First-principles data

[DFT (r2SCAN)] skutterudite PrFe₄As₁₂: plasma energy ħω_p = 1.30 eV, rms Fermi velocity ⟨v_F²⟩^(1/2) = 1.89 ×10⁵ m/s, product of resistivity and mean free path = 65.7 ×10⁻¹⁶ Ω m², transport spin polarization Pt = -55 %
[DFT (r2SCAN)] Ti2Ta2Nb5 in P-1: plasma energy ħω_p = 4.66 eV, rms Fermi velocity ⟨v_F²⟩^(1/2) = 3.22 ×10⁵ m/s, product of resistivity and mean free path = 8.24 ×10⁻¹⁶ Ω m², ħω_p,min = 4.39 eV, max. plasma freq. = 4.83 eV, ρ × λ (best axis) = 7.52 ×10⁻¹⁶ Ω m²
[DFT (r2SCAN)] Sr₂AlO₄ in #139: plasma energy ħω_p = 1.34 eV, rms Fermi velocity ⟨v_F²⟩^(1/2) = 1.89 ×10⁵ m/s, product of resistivity and mean free path = 55.2 ×10⁻¹⁶ Ω m², ħω_p,min = 1.15 eV, max. plasma freq. = 1.43 eV, ρ × λ (best axis) = 49.8 ×10⁻¹⁶ Ω m²
[DFT (r2SCAN)] SrPdPtGa₅ in #44: plasma energy ħω_p = 5.01 eV, rms Fermi velocity ⟨v_F²⟩^(1/2) = 8.51 ×10⁵ m/s, product of resistivity and mean free path = 17.7 ×10⁻¹⁶ Ω m², ħω_p,min = 4.26 eV, max. plasma freq. = 5.61 eV, ρ × λ (best axis) = 14.5 ×10⁻¹⁶ Ω m²
[DFT (r2SCAN)] Hf3TiIr12 in P4/mmm: plasma energy ħω_p = 5.40 eV, rms Fermi velocity ⟨v_F²⟩^(1/2) = 4.90 ×10⁵ m/s, product of resistivity and mean free path = 9.10 ×10⁻¹⁶ Ω m², ħω_p,min = 4.90 eV, max. plasma freq. = 5.64 eV, ρ × λ (best axis) = 8.46 ×10⁻¹⁶ Ω m²
[DFT (r2SCAN)] YScRuPt in #216: plasma energy ħω_p = 4.36 eV, rms Fermi velocity ⟨v_F²⟩^(1/2) = 6.20 ×10⁵ m/s, product of resistivity and mean free path = 17.0 ×10⁻¹⁶ Ω m²
[DFT (r2SCAN)] Ni₃AuC in #221: plasma energy ħω_p = 3.47 eV, rms Fermi velocity ⟨v_F²⟩^(1/2) = 3.26 ×10⁵ m/s, product of resistivity and mean free path = 14.4 ×10⁻¹⁶ Ω m², transport spin polarization Pt = 41 %
[DFT (r2SCAN)] La3Ni2Cu4 in C2/m: plasma energy ħω_p = 3.98 eV, rms Fermi velocity ⟨v_F²⟩^(1/2) = 3.99 ×10⁵ m/s, product of resistivity and mean free path = 13.5 ×10⁻¹⁶ Ω m², ħω_p,min = 3.51 eV, max. plasma freq. = 4.20 eV, ρ × λ (best axis) = 11.9 ×10⁻¹⁶ Ω m²
[DFT (r2SCAN)] Ba₃Pd₄As₄ in #47: plasma energy ħω_p = 3.04 eV, rms Fermi velocity ⟨v_F²⟩^(1/2) = 5.18 ×10⁵ m/s, product of resistivity and mean free path = 29.3 ×10⁻¹⁶ Ω m², ħω_p,min = 2.65 eV, max. plasma freq. = 3.50 eV, ρ × λ (best axis) = 22.8 ×10⁻¹⁶ Ω m²
[DFT (r2SCAN)] ScAgAu2 in Pmmn: plasma energy ħω_p = 5.25 eV, rms Fermi velocity ⟨v_F²⟩^(1/2) = 6.60 ×10⁵ m/s, product of resistivity and mean free path = 12.5 ×10⁻¹⁶ Ω m², ħω_p,min = 4.47 eV, max. plasma freq. = 5.63 eV, ρ × λ (best axis) = 11.0 ×10⁻¹⁶ Ω m²
[DFT (r2SCAN)] YTi₂Pd₉ in #123: plasma energy ħω_p = 3.26 eV, rms Fermi velocity ⟨v_F²⟩^(1/2) = 6.69 ×10⁵ m/s, product of resistivity and mean free path = 32.5 ×10⁻¹⁶ Ω m², ħω_p,min = 3.18 eV, max. plasma freq. = 3.29 eV, ρ × λ (best axis) = 30.9 ×10⁻¹⁶ Ω m²
[DFT (r2SCAN)] Ta5AlGe2 in I4/mcm: plasma energy ħω_p = 2.41 eV, rms Fermi velocity ⟨v_F²⟩^(1/2) = 4.63 ×10⁵ m/s, product of resistivity and mean free path = 40.7 ×10⁻¹⁶ Ω m², ħω_p,min = 2.32 eV, max. plasma freq. = 2.56 eV, ρ × λ (best axis) = 37.9 ×10⁻¹⁶ Ω m²
[DFT (r2SCAN)] MnInCrSe₃ in #63: plasma energy ħω_p = 2.50 eV, rms Fermi velocity ⟨v_F²⟩^(1/2) = 5.45 ×10⁵ m/s, product of resistivity and mean free path = 45.5 ×10⁻¹⁶ Ω m², ħω_p,min = 1.67 eV, max. plasma freq. = 3.59 eV, ρ × λ (best axis) = 22.6 ×10⁻¹⁶ Ω m²
[DFT (r2SCAN)] Y₆Ga₂O in #14: plasma energy ħω_p = 1.17 eV, rms Fermi velocity ⟨v_F²⟩^(1/2) = 1.72 ×10⁵ m/s, product of resistivity and mean free path = 69.5 ×10⁻¹⁶ Ω m², ħω_p,min = 1.02 eV, max. plasma freq. = 1.29 eV, ρ × λ (best axis) = 57.0 ×10⁻¹⁶ Ω m²
[DFT (r2SCAN)] Sr3Ni2Sn3 in C2/m: plasma energy ħω_p = 2.98 eV, rms Fermi velocity ⟨v_F²⟩^(1/2) = 4.10 ×10⁵ m/s, product of resistivity and mean free path = 25.2 ×10⁻¹⁶ Ω m², ħω_p,min = 2.06 eV, max. plasma freq. = 3.86 eV, ρ × λ (best axis) = 16.5 ×10⁻¹⁶ Ω m²
[DFT (r2SCAN)] YHf2Fe9 in R-3m: plasma energy ħω_p = 3.11 eV, rms Fermi velocity ⟨v_F²⟩^(1/2) = 3.45 ×10⁵ m/s, product of resistivity and mean free path = 19.2 ×10⁻¹⁶ Ω m², ħω_p,min = 2.76 eV, max. plasma freq. = 3.28 eV, ρ × λ (best axis) = 17.1 ×10⁻¹⁶ Ω m²
[DFT (r2SCAN)] ScPt₄Al₃ in #166: plasma energy ħω_p = 5.40 eV, rms Fermi velocity ⟨v_F²⟩^(1/2) = 8.23 ×10⁵ m/s, product of resistivity and mean free path = 14.4 ×10⁻¹⁶ Ω m², ħω_p,min = 4.64 eV, max. plasma freq. = 5.75 eV, ρ × λ (best axis) = 12.8 ×10⁻¹⁶ Ω m²
[DFT (r2SCAN)] HfTaNi4 in Imma: plasma energy ħω_p = 3.93 eV, rms Fermi velocity ⟨v_F²⟩^(1/2) = 4.56 ×10⁵ m/s, product of resistivity and mean free path = 15.7 ×10⁻¹⁶ Ω m², ħω_p,min = 2.92 eV, max. plasma freq. = 4.47 eV, ρ × λ (best axis) = 12.0 ×10⁻¹⁶ Ω m²
[DFT (r2SCAN)] Ag8OF6 in R-3: plasma energy ħω_p = 0.52 eV, rms Fermi velocity ⟨v_F²⟩^(1/2) = 1.56 ×10⁵ m/s, product of resistivity and mean free path = 377 ×10⁻¹⁶ Ω m², ħω_p,min = 0.51 eV, max. plasma freq. = 0.52 eV, ρ × λ (best axis) = 368 ×10⁻¹⁶ Ω m²
[DFT (r2SCAN)] CoRu₄Ga₅ in #123: plasma energy ħω_p = 5.34 eV, rms Fermi velocity ⟨v_F²⟩^(1/2) = 4.25 ×10⁵ m/s, product of resistivity and mean free path = 8.74 ×10⁻¹⁶ Ω m², ħω_p,min = 4.31 eV, max. plasma freq. = 5.79 eV, ρ × λ (best axis) = 7.44 ×10⁻¹⁶ Ω m²
[DFT (r2SCAN)] Sc₁₂GaAl₃ in #123: plasma energy ħω_p = 2.72 eV, rms Fermi velocity ⟨v_F²⟩^(1/2) = 2.93 ×10⁵ m/s, product of resistivity and mean free path = 21.7 ×10⁻¹⁶ Ω m², ħω_p,min = 2.63 eV, max. plasma freq. = 2.77 eV, ρ × λ (best axis) = 20.9 ×10⁻¹⁶ Ω m²
[DFT (r2SCAN)] Rh₂ZrGa in #139: plasma energy ħω_p = 4.79 eV, rms Fermi velocity ⟨v_F²⟩^(1/2) = 7.26 ×10⁵ m/s, product of resistivity and mean free path = 15.7 ×10⁻¹⁶ Ω m², ħω_p,min = 1.76 eV, max. plasma freq. = 7.90 eV, ρ × λ (best axis) = 5.88 ×10⁻¹⁶ Ω m²
[DFT (r2SCAN)] SrPd3Sn in Imma: plasma energy ħω_p = 3.69 eV, rms Fermi velocity ⟨v_F²⟩^(1/2) = 5.22 ×10⁵ m/s, product of resistivity and mean free path = 20.4 ×10⁻¹⁶ Ω m², ħω_p,min = 3.55 eV, max. plasma freq. = 3.83 eV, ρ × λ (best axis) = 17.6 ×10⁻¹⁶ Ω m²
[DFT (r2SCAN)] Y4Ru3Au in P4/mmm: plasma energy ħω_p = 4.57 eV, rms Fermi velocity ⟨v_F²⟩^(1/2) = 5.67 ×10⁵ m/s, product of resistivity and mean free path = 14.7 ×10⁻¹⁶ Ω m², ħω_p,min = 4.55 eV, max. plasma freq. = 4.62 eV, ρ × λ (best axis) = 14.4 ×10⁻¹⁶ Ω m²